Calculations on the gas-phase reaction ZrF2(OH)2 → ZrF(OH)2 + F with a collision-limit estimate on ωB97M(2)//PBE0-D3(BJ) (remark: not checked against measurements) yield a log10 of the upper limit to the high-pressure-limit rate constant (s⁻¹) at 200 °C of -54.3, a log10 of the upper limit to the high-pressure-limit rate constant (s⁻¹) at 300 °C of -41.9 and a log10 of the upper limit to the high-pressure-limit rate constant (s⁻¹) at 400 °C of -33.3.

With a collision-limit estimate on r2SCAN-D4//PBE0-D3(BJ), we obtain for the gas-phase reaction In(NHMe)3 → In(NHMe)2 + NHMe (remark: not checked against measurements) a log10 of the upper limit to the high-pressure-limit rate constant (s⁻¹) at 200 °C of -5.3, a log10 of the upper limit to the high-pressure-limit rate constant (s⁻¹) at 300 °C of -1.0 and a log10 of the upper limit to the high-pressure-limit rate constant (s⁻¹) at 400 °C of 2.1.

With a collision-limit estimate on PBE0-D3(BJ), we obtain for the gas-phase reaction GaMe2(GeH3) → GaMe2 + GeH3 (remark: not checked against measurements) a log10 of the upper limit to the high-pressure-limit rate constant (s⁻¹) at 200 °C of -13.6, a log10 of the upper limit to the high-pressure-limit rate constant (s⁻¹) at 300 °C of -8.3 and a log10 of the upper limit to the high-pressure-limit rate constant (s⁻¹) at 400 °C of -4.6.

With a collision-limit estimate on ωB97M(2)//PBE0-D3(BJ), we obtain for the gas-phase reaction WF5(NHtBu) → WF5 + NHtBu (remark: not checked against measurements) a log10 of the upper limit to the high-pressure-limit rate constant (s⁻¹) at 200 °C of -15.4, a log10 of the upper limit to the high-pressure-limit rate constant (s⁻¹) at 300 °C of -9.1 and a log10 of the upper limit to the high-pressure-limit rate constant (s⁻¹) at 400 °C of -4.7.

With a collision-limit estimate on ωB97M-V//PBE0-D3(BJ), we obtain for the gas-phase reaction ZnHBr → ZnBr + H (remark: not checked against measurements) a log10 of the upper limit to the high-pressure-limit rate constant (s⁻¹) at 200 °C of -20.0, a log10 of the upper limit to the high-pressure-limit rate constant (s⁻¹) at 300 °C of -13.6 and a log10 of the upper limit to the high-pressure-limit rate constant (s⁻¹) at 400 °C of -9.2.

Calculations on the gas-phase reaction SiMe3(nBu) → SiMe3 + nBu with a collision-limit estimate on PBE0-D3(BJ) (remark: not checked against measurements) yield a log10 of the upper limit to the high-pressure-limit rate constant (s⁻¹) at 200 °C of -18.9, a log10 of the upper limit to the high-pressure-limit rate constant (s⁻¹) at 300 °C of -12.1 and a log10 of the upper limit to the high-pressure-limit rate constant (s⁻¹) at 400 °C of -7.3.

With a collision-limit estimate on ωB97M-V//PBE0-D3(BJ), we obtain for the gas-phase reaction WF2 → WF + F (remark: not checked against measurements; spin-orbit coupling is treated only roughly; a ground state's spin is unsure) a log10 of the upper limit to the high-pressure-limit rate constant (s⁻¹) at 200 °C of -49.8, a log10 of the upper limit to the high-pressure-limit rate constant (s⁻¹) at 300 °C of -38.0 and a log10 of the upper limit to the high-pressure-limit rate constant (s⁻¹) at 400 °C of -29.7.

Calculations on the gas-phase reaction Ge(NEtMe)2 → Ge(NEtMe) + NEtMe with a collision-limit estimate on r2SCAN-D4//PBE0-D3(BJ) (remark: not checked against measurements) yield a log10 of the upper limit to the high-pressure-limit rate constant (s⁻¹) at 200 °C of -8.3, a log10 of the upper limit to the high-pressure-limit rate constant (s⁻¹) at 300 °C of -3.3 and a log10 of the upper limit to the high-pressure-limit rate constant (s⁻¹) at 400 °C of 0.3.